| Compound | Symmetry | Method | Remark | Result |
|---|---|---|---|---|
| Zn3InGaO6 | R3m | r2SCAN meta-GGA | signs depend on the cell's orientation | d15 coefficient -2.3 pC/N; d22 coefficient 1.0 pC/N; d31 coefficient -0.8 pC/N; d33 coefficient 2.1 pC/N |
| GaPSe$_{3}$S | P1 | r2SCAN+rVV10 and r2SCAN | signs depend on the cell's orientation | d31 coefficient -1.8 pC/N; d32 coefficient 1.2 pC/N; d33 coefficient 1.3 pC/N; d34 coefficient -0.7 pC/N; d35 coefficient -1.7 pC/N; d36 coefficient 6.3 pC/N |
| EuIr4In2Ge4 | I-42m | PBEsol+U | signs depend on the cell's orientation | d14 coefficient 3.5 pC/N; d36 coefficient -0.2 pC/N |
| CuSi$_{2}$P$_{3}$ | Cc | r2SCAN meta-GGA | signs depend on the cell's orientation | d31 coefficient 0.5 pC/N; d32 coefficient 0.6 pC/N; d33 coefficient -1.7 pC/N; d35 coefficient 0.6 pC/N |